Computed values

Compound, Space group, Theory, Phonon-limited resistivity at 300 K [μΩ cm]
Ca2Cu2I, P-6m2, GGA-PBEsol, 17.6
hexagonal ordered Hf0.5Zr0.5, "P-6m2, no. 187", GGA-PBEsol, 32.0
tetragonal Li5MgSi2, "P-4m2, no. 115", r²SCAN, 16.3
orthorhombic Ca2Pt3, "Immm, no. 71", r²SCAN, 13.1